DFT results

Compound, Space group, Case, Functional, Remark, Result
Ir4MnLa2As3, P-4m2, -, r2SCAN, not the ground state, unit-cell edge length a 4.203 Å; lattice parameter c 10.49 Å
Na2H6PtO6, P-3, "Sr substituting for Na, 25% Sr", r²SCAN+D3(BJ), -, unit-cell edge length a 5.892 Å; lattice parameter c 4.574 Å; average distance from the impurity site to the 6 nearest atoms 2.461 Å; volumetric strain based on volume per atom 5.402 %
WP2, Cmc21, "Au substituting for W, 25% Au", r2SCAN, -, unit-cell edge length a 3.223 Å; unit-cell parameter b 11.40 Å; lattice parameter c 5.130 Å; average distance from the impurity site to the 7 nearest atoms 2.633 Å; volumetric strain based on volume per atom 6.213 %
NiTaSi, P-62m, "As(Si) defect (next to 3 Ni and 6 Ta), 11.1% As-doped", r2SCAN, -, unit-cell edge length a 6.155 Å; lattice parameter c 3.678 Å; average distance from the impurity site to the 9 nearest atoms 2.558 Å; volumetric strain based on volume per atom 0.576 %
MgBa8, I4/mmm, -, r2SCAN, -, unit-cell edge length a 14.55 Å; lattice parameter c 5.005 Å; mass per unit volume 3.521 g/cm³; average nearest-neighbor distance 4.073 Å; avg. distance from Ba to its 14 NNs 4.553 Å
CaMg4Ge3, P4/mmm, -, r2SCAN, -, unit-cell edge length a 4.468 Å; lattice parameter c 8.777 Å; mass per unit volume 3.366 g/cm³; average nearest-neighbor distance 2.748 Å; avg. distance from Ca to its 16 NNs 3.483 Å
Ba3SiO5, P-43m, -, HSE06, -, unit-cell edge length a 5.482 Å; mass per unit volume 5.243 g/cm³; average nearest-neighbor distance 2.120 Å; nearest-neighbor distance averaged over O atoms 1.863 Å
RhAgRb2Cl6, P-3m1, -, r2SCAN, -, unit-cell edge length a 7.013 Å; lattice parameter c 6.631 Å; mass per unit volume 3.494 g/cm³; average nearest-neighbor distance 2.614 Å; minimum interatomic distance 2.368 Å
Cd4MgS2Te3, R3m, -, HSE06, -, unit-cell edge length a 4.430 Å; lattice parameter c 54.30 Å
SnGe3Se8, C2, -, HSE06, -, "unit-cell edge length a 8.596 Å; unit-cell parameter b 9.697 Å; lattice parameter c 8.599 Å; mass per unit volume 4.487 g/cm³; average nearest-neighbor distance 2.380 Å; ∠(a, c) of the conventional cell 90.02 deg"
Al4Mn3, I4/mmm, "Cu(Mn) defect (8-fold site), 1 in every 15 substituted", r2SCAN, "doubtful: the cells may be in different spin or electronic states, so their differences needn't come from the stated change", unit-cell edge length a 3.109 Å; lattice parameter c 20.76 Å; average distance from the impurity site to the 8 nearest atoms 2.581 Å; volumetric strain based on volume per atom -0.908 %
rhombohedral AlLaO3, -, "As(O) defect, 1 in every 24 substituted", PBEsol, -, unit-cell edge length a 5.452 Å; lattice parameter c 13.15 Å; average distance from the impurity site to the 2 nearest atoms 2.241 Å; volumetric strain based on volume per atom 5.163 %